Calculated properties

DD-PBE0 on HSE06 geometries gives a complex of Mg replacing Al and Y replacing Al in 2H-AlN (0 charge state, S = 1/2, symmetry close to Cs) a net spin on all the Al atoms of 0.00 electrons, a net spin on all the Mg atoms of 0.00 electrons, a net spin on all the N atoms of 0.95 electrons and a net spin on all the Y atoms of 0.05 electrons.
r²SCAN on HSE06 geometries gives a complex of Mg replacing Al and Mg replacing Al in corundum (Al$_{2}$O$_{3}$) (q = +1, S = 3/2, approximately C1 symmetry) (remark: the ground state is unsure) a net spin on all the Al atoms of -0.04 electrons, a net spin on all the Mg atoms of 0.00 electrons and a net spin on all the O atoms of 3.04 electrons.